HSE06 on r2SCAN geometries run on amorphous mixed oxide of indium, gallium and zinc in the atomic proportions 10:1:1, In atom (bonded to 5 O; to 6 O without the defect; 3.04 Å from the defect) at interstitial H (charge -1; as a hydroxyl; nearest metals Ga at 2.7 Å, Zn at 2.7 Å, In at 2.8 Å, In at 3.0 Å and In at 3.2 Å) (remark: such values missed their lab check, which had only other elements; a learned potential made the glass; it may ionize in a larger cell; metals trap two of the electrons, and in HSE06 such forms are almost never as stable as charge +1; includes a lasting rearrangement of the glass; the sign means little, as η is near 1) finished: ¹¹⁵In quadrupolar coupling constant C_Q = 195 MHz
DD-RSH-CAM run on rutile TiO2 (P42/mnm), Fe on Ti's site (remark: less sure for a partly filled d or f shell; this method missed its lab check) finished: (+2/+3) thermodynamic transition level above the valence band edge = 0.77 eV, (+2/+3) thermodynamic transition level below the conduction band edge = 3.34 eV, (−1/+2) thermodynamic transition level above the valence band edge = 0.85 eV, (−1/+2) thermodynamic transition level below the conduction band edge = 3.27 eV, (−2/−1) thermodynamic transition level above the valence band edge = 3.44 eV, (−2/−1) thermodynamic transition level below the conduction band edge = 0.67 eV
r2SCAN-D4//ωB97X-D3(BJ) run on gas-phase protolysis MoHCp(CO)3 + HCOOH → MoH(HCOO)(CO)3 + CpH (remark: the same calculation in ωB97M-V missed its lab check on activation energies) finished: H(TS) − H(separated reactants) at 298 K on the singlet (S = 0) surface = 136.9 kJ/mol
optB88-vdW//rev-vdW-DF2 run on dissociation of adsorbed SiH3N(CH3)2 into adsorbed SiH2N(CH3)2 and H on the Ni-covered, Si-terminated NiSi2(111) surface (15.6 Ni nm⁻²), 1.15 nm² cell (remark: the same calculation in rev-vdW-DF2 missed its lab check on clean surfaces' barriers; it binds differently on the clean surface) finished: ΔETS relative to the clean surface (gas-phase reference for both) = -0.96 eV
rev-vdW-DF2//r2SCAN+rVV10 run on hydrogen-terminated Ge(111) surface, reaction CH3(g) + H* → CH4(g) (abstraction by a radical) at a surface Ge atom, 1.25 nm² cell (remark: r2SCAN+rVV10 missed its lab check on barriers; its electronic state is in doubt; no saddle was found) finished: overall reaction barrier, maximum energy rise from any state to a subsequent state, including product desorption = 0.09 eV
rev-vdW-DF2 run on Ir(CH2CH)(a) → Ir(a) + CH2CH(a) on the (100) face of iridium finished: Ir-C bond length in the transition state (breaking bond) = 2.46 Å, magnitude of the imaginary frequency at the transition state in the rigid-slab approximation = 237 cm⁻¹, transition-state net Bader charge of the adsorbate = -0.31 e, zero-point energy contribution to the forward activation barrier = -0.09 eV
DFT-r2SCAN run on cobalt monosilicide (CoSi) (P2_13, No. 198), free-standing (100) slab, 3.07 nm thick,, 56 atomic layers, both faces Co/Si-terminated and cut 1.32 Å above the next Co/Si layer (remark: magnetic here, unlike the bulk, perhaps spuriously; functionals differ widely on its moments) finished: density of states at the Fermi level = 0.236 states/(eV atom)
r2SCAN+rVV10 run on Si0.5Ge0.5(100)-(2×1), with one F on each dimer atom, etch step F2(g) → F (on a further Ge and a further Ge) + F (on the site's own Ge), with the surface's Ge-Ge and Ge-F parted, and Ge-F formed (the first reaction of F2 near the Ge-Ge back bond of (*Ge)(*Si)GeF2; once the site has reacted with 1 F2), at a site with one Ge that starts bonded to F at 1.72, F at 1.78, Si at 2.40 and Ge at 2.43 Å, 1.22 nm² cell (remark: one random arrangement of the alloy) finished: Δμ⊥ per cell (initial surface → adsorbed products, outward positive) = -0.15 e Å
r2SCAN+rVV10//rev-vdW-DF2 run on the reaction CH3CH2OH* → CH2CH2OH* + H* on Rh(111) precovered with 2.5 Me-amd per nm², 1.57 nm² cell, Me-amd: N,N'-dimethylacetamidinate (remark: the same calculation in rev-vdW-DF2 missed its lab check on clean surfaces' barriers; the slab's lower magnetic state isn't used; it binds differently on the clean surface; the clean surface's cell may differ in width) finished: ΔETS relative to the clean surface (gas-phase reference for both) = 0.22 eV
DFT-PBEsol run on bare ruthenium (0001) substrate, band of the in-plane vibration of H bonded to three Ru (the higher in wavenumber of 2 such; one mode per cell) at the reacting site after the step SiHMe3 → SiMe3* + H*, 1.0 nm² cell (remark: not checked against measurements; the product may have lower forms) finished: infrared intensity per cell for polarization perpendicular to the surface = 0.4 km/mol
DFT-PBEsol run on Sn diffusion in bulk Mo (remark: the same calculation in r2SCAN missed its lab check) finished: diffusion activation energy Q, including any defect formation = 3.99 eV
optB86b-vdW on r2SCAN geometries run on zirconium nitride (ZrN) (Fm-3m, No. 225), La at the Zr position, rich limits set by the pure elements or spontaneous vacancies, ignoring other compounds (remark: not checked against measurements) finished: La impurity formation energy in the Zr-rich limit, referenced to bulk La = 1.66 eV, La impurity formation energy in the N-rich limit, referenced to bulk La = -1.16 eV
ωB97M-V//ωB97X-D3(BJ) run on reactant complex of the gas-phase protolysis Ir(acac)(CO)2 + CH3CH(CH3)OH → Ir(CH3CH(CH3)O)(CO)2 + Hacac, singlet; Hacac: acetylacetone (enol), acac: acetylacetonate (remark: not checked against measurements) finished: enthalpy relative to the separated reactants at 298 K = -25.2 kJ/mol
HSEsol run on rutile germanium dioxide, complex formed by Ga at the Ge position and Ga at the Ge position, in its lowest form at each charge (remark: the pair may not be bound; not checked against measurements) finished: (−2/−1) thermodynamic transition level above the valence band edge = 0.72 eV, dε(-1/-2)/dP, referenced to the VBM = 3 meV/GPa, pressure dependence of the (-1/-2) level depth below EC, d(EC − ET)/dP = 49 meV/GPa
r2SCAN+rVV10 run on amorphous hydrogenated silicon with 10 at.% hydrogen content (simulated as H12Si108), reaction Si-Si + HBr → Si-Br + H-Si of one molecule with one Si-Si bond, at one 2.43 Å bond picked for a low product, with the attacked Si bonded to 4 Si, and the leaving Si to 4 Si at angles of 62°, 91° and 119° to the bond (remark: a learned potential made the glass; some cells of the glass have a lower form; the molecule falls apart with no barrier) finished: ZPE correction to ΔE_rxn (relative to the separated gas molecule and glass) = 0.08 eV
r2SCAN+rVV10 run on clean TiN(100) surface, Cl atom (in Cl3Si; bonded to Si) of the adsorbed product of the step SiCl3* → SiCl2* + Cl* (earlier: Si2Cl6 dissociates at its bond to SiCl3; SiCl3 = trichlorosilyl), coverage 0.86 per nm² (remark: the program warned about the relaxation's electronic state; the product may have lower forms) finished: Cl–Si bond length = 2.07 Å, height h above the top non-H atom of the adsorbate-free slab = 4.3 Å